First-principles data

At the DD-RSH-CAM level, a Se substitutional on F in rutile MgF$_{2}$ (space group P4$_{2}$/mnm) shows a closest selenium–magnesium distance, charge state -1 of 2.34 Å and a displacement of Se from the lattice site in charge state -1 of 0.64 Å.